MgLi2SiS4 [Aem2] by r²SCAN (remark: doubtful: it includes the strain energy of another functional's geometry) -> energy relative to the I-42m order 158.6 meV/atom